Compound, System, Theory, Remark, Oxygen-17 quadrupolar coupling C_Q [MHz], Asymmetry ηQ of the quadrupole coupling tensor
InGaZnO4 in the amorphous state, "O atom (of a hydroxyl; neighbours Ga at 1.89 Å (which has 5 O), In at 2.09 Å (5 O); H at 1.013 Å; 1.01 Å from the defect) at an O vacancy holding two H (charge +2; as one H on metal and a hydroxyl; the missing O was bonded to 2 In and 1 Zn; nearest metals In at 2.0 Å, In at 2.3 Å, Zn at 2.7 Å, Ga at 3.4 Å and Ga at 3.6 Å)", HSE06 on r2SCAN geometries, "such values missed their lab check; a learned potential made the glass; the structure isn't a minimum in HSE06; the sign means little, as η is near 1", 3.91, 0.88